Computed values

1. orthorhombic PrCuO3 (space group Imma, orthorhombic): r²SCAN+U volume 11 Å^3/atom
2. orthorhombic VCrCo2Si2 (space group Pmc21, orthorhombic): r2SCAN volume 12 Å^3/atom